Calculated properties

| Compound | Space group | System | Functional | Remark | Calculated band gap [eV] | experiment |
|---|---|---|---|---|---|---|
| NaMgSb | F-43m, no. 216 | - | r²SCAN+rVV10 | - | 1.69 | - |
| UO2Cl2 | Pnma | - | DFT-HSE06 | - | 3.45 | - |
| Sn2Ge9Si4 | C2221, no. 20 | - | DFT-HSE06 | - | 1.14 | - |
| ZnNiBr4 | Cmcm, no. 63 | - | DFT-HSE06 | - | 2.96 | - |
| La4Cu2WO8Se2 | Ccce, no. 68 | - | DFT-r2SCAN | - | 1.15 | - |
| CuInAs2O4BrF | P-1 | - | r²SCAN+rVV10 | - | 1.87 | - |
| La4Zn2TaVO12 | P-1 | - | DFT-HSE06 | - | 3.11 | - |
| NaSr4Ni6Zn2Si | P-3m1, no. 164 | - | r²SCAN+rVV10 | - | 0.00 | - |
| PdTe2 | Pa-3, no. 205 | - | DFT-r2SCAN | - | 0.00 | PdTe2 (C6, P-3m1): band gap = 0 eV (a metal, no gap) |
| FeAl7Mo8O24 | Pm, no. 6 | - | r²SCAN+U | - | 1.66 | - |
| ThB2O5 | P21/c, no. 14 | - | DFT-HSE06 | - | 6.69 | - |
| NaWS4 | P1, no. 1 | - | DFT-HSE06 | - | 1.95 | - |
| La5Nd3O12 | P3m1, no. 156 | start: r²SCAN | GW (G0W0 from r²SCAN) | 4f levels left out | 5.70 | - |
| Mg26SiTe27 | R3m | - | DFT-HSE06 | - | 2.42 | - |
| Ag2HgSnTeS3 | Cm, no. 8 | - | DFT-HSE06 | - | 0.66 | - |
| Na4Sb2O5 | P1 | - | DFT-HSE06 | - | 3.38 | - |
| AuZn16Ge8Si8As31 | P1, no. 1 | - | TASK | - | 1.05 | - |
| CdCoS2 | I-42d, no. 122 | - | DFT-HSE06 | - | 3.04 | - |
| CsBiTe2 | C2/c | - | DFT-HSE06 | - | 1.69 | - |
| Gd2Si2O7 | P21/c | - | DFT-r2SCAN | - | 4.52 | - |
| Cs3LiMgGaAs3 | Aem2, no. 39 | - | HSE06+D3 | - | 1.54 | - |
| MgTi4C3N2 | P3m1, no. 156 | - | DFT-r2SCAN | - | 0.00 | - |
| Ti4Cd4B7 | P-3m1, no. 164 | - | DFT-r2SCAN | - | 0.00 | - |
| Li4Be3ZnSb4 | I-42m, no. 121 | - | DFT-HSE06 | - | 1.36 | - |
| Rb3BiSe3 | P213, no. 198 | - | DFT-HSE06 | - | 2.89 | - |
| LiBC | P63/mmc, no. 194 | - | evGW0 | - | 1.75 | - |
| Rb2WSe4 | Pnma, no. 62 | - | DFT-HSE06 | - | 2.14 | - |
| In5As3Te2 | P3m1, no. 156 | - | r²SCAN+rVV10 | - | 0.00 | - |
| NaLiCa2Lu2Si2O8F4 | I41/acd, no. 142 | - | PBE0 | - | 7.17 | - |
| Y2Sc2O4(OH)2Se | P63/mmc, no. 194 | - | G0W0 with spin-orbit coupling | - | 3.25 | - |
| Ti6Sn2C | Fm-3m | - | DFT-r2SCAN | - | 0.00 | - |
| ScVO3 | Pnma, no. 62 | - | DFT-HSE06 | - | 2.69 | - |